Calculated properties

At the PBEsol (partly with r2SCAN force constants) + T-matrix and Boltzmann transport level, oxygen vacancies in ZnInGaO4 in R3m (1×10²⁰ cm⁻³ neutral defects on Ga3Zn1-coordinated oxygen sites of the ordered structure) (remark: the same calculation in r2SCAN missed its lab check; the real, disordered material conducts heat much less well; a lower structure may have been missed; this charge state may not be the stable one) shows an average rate of phonon scattering by defects at 0.5 THz of 0.016 ns⁻¹, an average rate of phonon scattering by defects at 1 THz of 0.26 ns⁻¹, an average rate of phonon scattering by defects at 1.5 THz of 1.5 ns⁻¹, an average rate of phonon scattering by defects at 2 THz of 7.3 ns⁻¹ and an average rate of phonon scattering by defects at 3 THz of 46 ns⁻¹.
According to G0W0@ωB97X-D3(BJ)//ωB97X-D3(BJ), gaseous CoCl2(PMe3) (name: dichloro(trimethylphosphine)cobalt) (remark: not checked against measurements) has a binding energy of occupied level 25, counted from the highest, with levels of like energy grouped of 14.9 eV, a binding energy of occupied level 26, counted from the highest, with levels of like energy grouped of 15.1 eV, a binding energy of occupied level 27, counted from the highest, with levels of like energy grouped of 15.2 eV, a binding energy of occupied level 28, counted from the highest, with levels of like energy grouped of 15.9 eV, a binding energy of occupied level 29, counted from the highest, with levels of like energy grouped of 15.9 eV and a binding energy of occupied level 30, counted from the highest, with levels of like energy grouped of 16.3 eV.
According to rev-vdW-DF2//r2SCAN+rVV10, the etch step (*Ge)GeBr3 + HBr(g) → *GeH + GeBr4(g) (HBr breaking the last Ge-Ge back bond; once the site has reacted with 2 HBr) on Ge(100)-(2×1), with one Br on each dimer atom (1.28 nm² cell) (remark: r2SCAN+rVV10 missed its lab check on barriers; a barrierless path may exist; a higher saddle may lie on the way; includes the strain of a crowded layer; the saddle covers only a later part of the step) has an activation barrier relative to the adsorbed reactants of 0.51 eV, an energy of the transition state with respect to the infinitely separated reactants of 0.32 eV and an effective activation energy Ea,eff (largest rise from any state to any subsequent state, desorption included) of 0.51 eV.
According to LAK on r2SCAN geometries, an O atom (bonded to 3 In; 2.97 Å from the defect) at an O vacancy holding one H (charge +1; as H on metal; the missing O was bonded to 2 In and 2 Ga; nearest metals Ga at 2.1 Å, In at 2.2 Å, Ga at 2.4 Å, In at 2.9 Å and In at 3.4 Å) in a-In-Ga-O (cation ratio In:Ga = 1:1) (remark: such values missed their lab check; a learned potential made the glass; the structure isn't a minimum in HSE06) has a ¹⁷O quadrupolar coupling constant C_Q of 3.68 MHz.
According to rev-vdW-DF2, SiCl3 adsorbed on a silicon-terminated Mo3Si(110) slab precovered with 8.9 carbon atoms per nm² (surface cell area 1.35 nm²) (remark: this method missed its lab check on clean surfaces; the surface itself rearranges; an adsorbed state may be short-lived; may include a further rebuilding of the surface) has a formation energy E_f with respect to gaseous HCl, SiH4 and H2 of -3.40 eV and an adsorption energy penalty vs. the clean surface (positive = weaker binding) of 0.33 eV.
According to r2SCAN-D4/SMD//B3LYP-D4, the water-phase oxidation of Si-Si in the silicon model cluster SiH(OH)2-SiH3 by peroxyacetic acid with HF (3 more explicit waters, c(etchant) = 1 mol/L, etchant preassembled, oxidation in multiple steps) (remark: this method missed its lab check; in ωB97M-V/SMD it lies below a neighboring minimum, so is no barrier from that side) has an activation free energy ΔG‡ from the isolated reactants to TS1 at 25 °C (H transfer with formation of the Si-O bond) of 51.7 kJ mol⁻¹ and a ΔG of TS2 vs. separated reactants (H transfer, 25 °C) of 46.0 kJ mol⁻¹.
According to PBEsol ΔSCF on r2SCAN+rVV10 geometries, a surface Cu atom (bonded to H and 9 Cu, and to Si of the adsorbate; 0.1 Å above the adsorbate-free surface's top heavy atom) beside reacted SiH2Br2 (split into BrH2Si (on Cu) and Br (on Cu)) on pristine Cu(111) (surface coverage 1.14 nm⁻²) (remark: its lab check passed, but had no case like this; other products may be lower) has a Cu 2p3/2 core-level binding energy relative to EF (calibrated against one experimental peak) of 933.04 eV and a Cu 2p3/2 BE shift from the substrate signal of 0.23 eV.
According to CCSD(T)//ωB97X-D3(BJ), the gas-phase dissociative electron attachment e⁻ + BMe2(acac) → BMe2 + acac⁻ (acac: acetylacetonato) (remark: not checked against measurements) has a thermodynamic threshold (T = 0 K) of 2.89 eV.
According to harmonic transition-state theory on RPBE//rev-vdW-DF2, the reaction TaCp(CO)4* + H* → Ta(CO)4* + CpH* on N-terminated ε-TaN(10-11) (remark: only an estimate, as no saddle converged) has a log10 of the forward reaction rate per site in s⁻¹ at unit coverages and 200 °C of 7.7, a log10 of the forward reaction rate per site in s⁻¹ at unit coverages and 300 °C of 8.8, a log10 of the forward reaction rate per site in s⁻¹ at unit coverages and 400 °C of 9.6 and a 300 °C reverse rate constant per site at unit coverages, log10(k/s⁻¹) of -0.6.
According to DFT-r2SCAN, an O atom (bonded to 3 Ga; 3.13 Å from the defect) at an O vacancy (charge +2; the missing O was bonded to 2 Ga and 1 Zn; nearest metals Ga at 1.7 Å, Ga at 2.0 Å, Zn at 2.3 Å, Ga at 2.6 Å and Ga at 2.7 Å) in amorphous Ga-Zn oxide (Ga:Zn = 1:1) (remark: not checked against measurements; a learned potential made the glass; without the cell's charged background, about 0.2 eV higher per unit of positive charge; with the core hole its sign may differ) has an initial-state contribution to the O 1s binding energy shift from the average over O atoms in the defect-free film of 0.63 eV and an initial-state O 1s core-level shift (CLS) from the same atom's binding energy in the pristine structure of 0.13 eV.
According to DFT-HSE06, nitrogen on the oxygen site in o-HfO2 in Pca21 (O site, CN = 4 (Hf), d_avg = 2.18 Å, M = 0 μB (q = +7), 1 μB (q = +6)) (remark: it has rearranged away from the named sites; a lower electronic state was found; one charge is never the lowest (negative U); an unsure charge correction; the carrier changes its orbital on the way; one vibration describes it poorly; a lower structure may be missing; such barriers missed their lab check, and real ones can be far lower) has a Marcus electron-capture barrier, q = +7 of 0.18 eV, a height of the crossing point above the initial-state minimum in the configuration coordinate diagram, hole capture at q = +6 of 0.42 eV and a hole capture barrier from Marcus theory (initial charge state +6) of 0.27 eV.
At the DFT (LDA) level, wz-AlN containing Mg and Hf at overall cation-site fractions of 25% and 25%, with the dopants filling consecutive (0001) cation layers in turn (σ = 0, Al24Mg12Hf12N48 supercell) (remark: not checked against measurements) shows a unit-cell edge length a of 3.242 Å and a c-axis lattice constant of 5.187 Å.
At the G0W0@ωB97X-D3(BJ)//ωB97X-D3(BJ) level, gaseous Ga(acac)3 (name: tris(acetylacetonato)gallium) shows a binding energy of occupied level 1, counted from the highest, with levels of like energy grouped of 8.4 eV.
At the DFT-PBEsol level, the band of the bend of SiH bonded to three Si (10 modes per cell) at the reacting site before the step Si-H* + MoCl5 → Si-MoCl4* + HCl on H-passivated Si(100)-2×1 surface made up of H–Si–Si–H dimers (cell area 1.2 nm²) (remark: not checked against measurements) shows an IR band intensity per simulation cell (electric field along the surface normal) of 0.7 km/mol.
At the harmonic transition-state theory on rev-vdW-DF2 level, the reaction Al(acac)Cl2* → Al(acac)Cl* + Cl* on Al-terminated NiAl(100) (acac: acetylacetonate) (remark: this method missed its lab check on barriers; an adsorbate has partly split) shows a log10 of the forward rate constant in s⁻¹ at 200 °C of 11.7, a log10 of the forward rate constant in s⁻¹ at 300 °C of 11.8 and a log10 of the forward rate constant in s⁻¹ at 400 °C of 11.9.
According to r2SCAN on r2SCAN+rVV10 geometries, a surface O atom (bonded to H and Ga, and to Mg of the adsorbate; 0.2 Å below the adsorbate-free surface's top heavy atom; one of 2 alike) beside the adsorbed product of the step O-H* + MgCp2 → O-Mg(C5H5)* + CpH on β-phase Ga2O3 (010) facet with a hydroxyl layer of 5.8 terminally bound and 5.8 bridge-bonded OH per nm² (surface coverage 0.73 nm⁻²) (remark: the product may have lower forms) has a Q_Bader of O (ground state) of -1.39 e and a final-state partial charge on O from Bader analysis, including the charge of the core hole of -0.85 e.
At the r2SCAN+rVV10 level, a Sb atom (in ClSb; bonded to Cl, and to 2 O of the surface) of the adsorbed product of the step O-H* + O-SbCl2* → (O)2SbCl* + HCl (earlier: SbCl3 binds at O-H and loses Cl as HCl) on a-SiO2 (4.1 OH/nm²) (surface coverage 0.69 nm⁻²) (remark: one small patch, and a learned potential made the glass; the surface is metastable, as it has a lower form; the product may have lower forms) shows a Sb-Cl bond distance of 2.35 Å, a shortest Sb–O bond length to the surface of 1.95 Å, a longest adsorbate–surface Sb–O bond of 1.98 Å and a z coordinate relative to the highest non-hydrogen atom of the slab without adsorbate of 0.6 Å.
At the HISS level, a Ga dangling bond (backed by two As and one O) with Ge in place of the Ga near the interface of Al2O3 on Ga-terminated GaAs(001) (0.7 Å into the GaAs from interface 1, the upper cation-terminated (001) face of GaAs against Al2O3) (remark: one site in one model; a hybrid's energy for a metal is a doubtful reference; not checked against measurements) shows a passivation reaction energy (negative if exothermic) exchanging atoms with Ge and α-Ga (Fermi level at mid-gap of GaAs) of 0.84 eV.
At the DFT-r2SCAN level, a Zn atom (neighbours O at 1.99, 2.00 and 2.06 Å; H at 1.66 Å; nearest metal Zn at 2.91 Å; 1.66 Å from the defect) at an O vacancy with one H 2.2 Å away (charge -1; as H on metal; the missing O was bonded to 2 In and 1 Zn; the metals nearest to the vacant site are Zn at 1.7 Å, In at 1.7 Å, In at 1.9 Å, Zn at 3.1 Å and Zn at 3.5 Å) in amorphous In-Zn oxide (In:Zn = 1:1) (remark: such values missed their lab check; a learned potential made the glass; it may ionize in a larger cell; metals trap two of the electrons, and in HSE06 such forms are almost never as stable as charge +1) shows a C_Q (e²qQ/h) of ⁶⁷Zn of 11.7 MHz and an EFG asymmetry parameter η of 0.73.
At the DD-r2SCAN level, Mg on Al's site next to Mg on Al's site in alpha-Al2O3 in R-3c (in its lowest form at each charge) (remark: the spin is unsure; the supercell may bias an open shell's anisotropy; not checked against measurements) shows a lowest diagonal component of the elastic dipole tensor in its principal axes, for charge state +1 and a Fermi level at the valence band edge (positive if it swells the crystal) of 14.2 eV, an intermediate principal double-force moment of the defect (elastic dipole, positive = expansive), charge +1, Fermi level at the top of the valence band of 18.8 eV and a P_max(q = +1, EF = E_VBM), largest eigenvalue of the elastic dipole tensor (positive = expansion) of 27.3 eV.
At the r2SCAN+rVV10 level, the band of the rock of CH2 bonded to C and Ru (mixed with the rock of CH3 bonded to C; twist of CH2 bonded to C and Ru; the lower in wavenumber of 2 such; one mode per cell) at the reacting site after the step Ru(dmbd)(CO)3 → Ru(dmbd)(CO)2* + CO* (dmbd = 2,3-dimethylbutadiene) on bare W(110) (1.1 nm² cell) (remark: the product may have lower forms) shows a relative weight of the specified vibration in the band of 52 %.
At the r2SCAN on HSE06 geometries level, Mg on Ge's site in α-quartz GeO2 in P3121 (charge -1, spin 1/2, about C2 symmetry, nucleus: O with 1 Ge at 1.74 Å and 1 Mg at 1.96 Å, with the most spin, mean of 2 alike) shows a nuclear quadrupole coupling constant of ¹⁷O of 7.77 MHz and a N↑ − N↓ in the atom's Voronoi cell of 0.464 electrons.
According to DD-RSH-CAM, rhodium on the gallium site in ordered Ga0.5Al0.5Sb in P-4m2 (alloy with ordered site occupancies) (remark: a lower state may be missing) has a highest thermodynamically stable charge state of 1 e.
At the rev-vdW-DF2 level, an ordered monolayer of C6H6O (R-OH → RO* + ½ H2, R = phenyl) on clean (110) facet of RuAl (2-molecule cell, 3.19 molecules/nm²) (remark: not checked against measurements; r2SCAN+rVV10's magnetism here may be an artefact; a ring has leant over, and binds through its carbons) shows a ΔE_rxn per molecule (vs uncoated surface + gas, negative if favourable) of -1.52 eV and a monolayer formation energy per unit area from the uncoated surface and the gas (negative if favourable) of -4.8 eV/nm².